DFT results

interstitial hydrogen in low-density amorphous InGaZnO₄ (5.53 g/cm³), mean over sites by DD-PBE0 (remark: a learned potential made the glass; not checked against measurements; only 11 of 32 sites gave a value; in r2SCAN it would probably ionise first at some sites; a larger cell would probably lower r2SCAN's barrier at some sites) → easiest single-hop barrier for conversion of metal-bound hydrogen to hydroxyl, charge state -1 1.17 eV